formula; case; method; average Bader charge of Ca [e]; average Bader charge of Hf [e]; average Bader charge of Zr [e]; average Bader charge of O [e]
antipolar orthorhombic (Pbca) Hf0.5Zr0.5O2 with Ca on 6.25% of the cation sites and compensating vacancies on 3.12% of the O sites; clamped to the polar phase's (111) plane at +2% biaxial strain, in its own lowest orientation, one quasi-random Hf15Zr15Ca2O62 cell; r²SCAN+rVV10; 1.60; 2.72; 2.68; -1.36